Computed values

* dissociation of adsorbed SiHCl$_{3}$ into SiCl$_{3}$* and H* on Si-terminated MoSi$_{2}$(112) (tetragonal phase) bearing 8.1 CO per nm², 1.24 nm² cell: optB88-vdW//rev-vdW-DF2 (remark: the same calculation in rev-vdW-DF2 missed its lab check on clean surfaces' barriers; the layer has a lower arrangement that the search missed; the surface itself rearranges; counts from the reactant's rearranged layer; the top may be too high, as its layer is in a higher form than the reactant's; may include a further rebuilding of the surface; only an estimate, as no saddle converged) energy of the transition state less that on the clean surface, both relative to the gas 0.14 eV
* amorphous Ta2O5 with 4.7 OH per nm², etch step *Ta + *OH + HF(g) + H2O(g) → *Ta-F + H2O(g) + H2O(g) (HF turning OH into H2O, with H2O as the proton's relay), at a site with one Ta that starts bonded to O at 1.88, O at 1.89, O at 1.90, O at 1.91 and O at 2.05 Å, 1.27 nm² cell: transition-state theory on r2SCAN+rVV10 (remark: not checked against measurements; one patch of a glass that a learned potential made; the products lie above the transition state; the saddle may be that of another motion; the surface is metastable, as it has a lower form) log10 of the rate constant of crossing the barrier in s⁻¹ (from the adsorbed state, 25 °C) 6.1, log10 of the rate constant of crossing the barrier in s⁻¹ (from the adsorbed state, 250 °C) 8.5, log10 of the rate constant of crossing the barrier in s⁻¹ (from the adsorbed state, 600 °C) 9.8
* V_As+2H defect near the interface of Al$_{2}$O$_{3}$ on GaAs(001) with an Ga-terminated surface, 1.7 Å into the GaAs from interface 1, the upper cation-terminated (001) face of GaAs against Al2O3: hybrid DFT (HSE06) (remark: one site in one model; the defect moves or rebonds away from this site; includes a wider rearrangement of the stack; a lower state of another sort isn't counted; not checked against measurements) binding energy (positive if bound) relative to 2 free H atoms (charge +1 before and after) 5.14 eV, binding energy (positive if bound) relative to 2 free H atoms (Fermi level at the VBM of GaAs) 5.14 eV, binding energy (positive if bound) relative to 2 free H atoms (Fermi level at mid-gap of GaAs) 5.63 eV
* parallel-aligned MgI$_{2}$ homobilayer with AbC/AbC registry, sites lettered from the bottom, anions in capitals: rev-vdW-DF2 (remark: not checked against measurements) interlayer shear mode of rigid layers 13.1 cm-1, interlayer breathing mode of rigid layers 25.8 cm-1